Simulation summary

Al₂Hg₂MgBa in P-3m1 by SevenNet-l3i5 (machine-learned potential) → formation enthalpy -0.25 eV per atom
HfCuNi in I4mm by AM05 → cell volume per atom 14.1 A^3/atom
PdPtHf₂ in Cmmm by MACE-MPA-0 (machine-learned potential) → modulus of rigidity (Hill average) 34.18 GPa, Hill-averaged Young's modulus 95.48 GPa, Hill-averaged Poisson ratio 0.397, aggregate compressional wave velocity VP 3.668 km s⁻¹, polycrystalline shear wave velocity 1.517 km s⁻¹, θD from the mean sound velocity 193.6 K
GeSiC in P3m1, external pressure of 3 GPa by DFT-HSE06 → cell volume per atom 13.7 A^3/atom
MgCaRb₂F₆ in Fm-3m by DFT (LDA) → calculated direct band gap 6.716 eV
AlBN2 in Pm, +1% uniaxial strain along [100] by RS-DDH → calculated direct band gap 5.009 eV
Ag2Li2ZrO4 in C2/m by r2SCAN+D3(BJ)-ATM → hole effective mass (harmonic mean over directions) 1.220 mₑ
IrRu₃Hf₂Y₂ in I4mm by DFT-r2SCAN → density of electronic states g(E) within roughly 0.4 eV on either side of the Fermi level 0.278 states/eV per atom, highest zone-center phonon frequency of the computed cell 223.3 1/cm, enthalpy of mixing ΔH_mix from the P4/mmm end members YHfIr₂ and YHfRu₂ -36.11 meV/atom
V5Si in Cmmm by PET-MAD-S 1.6 (machine-learned potential) (remark: without LO-TO splitting) → highest optical phonon frequency at Γ 380 1/cm
ZnMg₄S₃Se₂ in R3m by DFT-r2SCAN → cell volume per atom 23.4 A^3/atom
GeSSe in Cc by DFT-r2SCAN → cell volume per atom 26.3 A^3/atom
TaZrC in C2/m by PET-OMAD-S (machine-learned potential) (remark: without LO-TO splitting) → highest optical phonon frequency at Γ 643 1/cm